PBEsol on r2SCAN geometries run on hafnium boride HfB2 (P6/mmm), Os interstitial migration (remark: not checked against measurements) finished: migration barrier within the (001) plane = 3.34 eV, upper bound on the barrier to 3D long-range migration, Em = 4.06 eV, true interstitial energy above the ground-state configuration on a host lattice site = 2.98 eV, Em for the direct interstitial mechanism, solute never residing on a host site = 0.37 eV
PBEsol on r2SCAN geometries run on Ta4N5 (I4/m), Zr migration by the interstitial mechanism (remark: not checked against measurements) finished: barrier to long-range 3D migration = 5.80 eV, formation energy of the highest transition state for Zr migration, referenced to bulk Zr = 4.80 eV